DFT results

Calculations on ErNaP₂S₆ [No. 163] with r²SCAN+rVV10 yield a shear modulus of 16 GPa and an elastic modulus of 40 GPa.
With r²SCAN+rVV10, we obtain for HgSe₄SiTl₂ [No. 121] a shear modulus of 13 GPa and an elastic modulus of 35 GPa.